1. ZrO2 [C2/m]: TPSS (remark: doubtful: it includes the strain energy of another functional's geometry) energy per atom referenced to the P3121 structure -231.9 meV/atom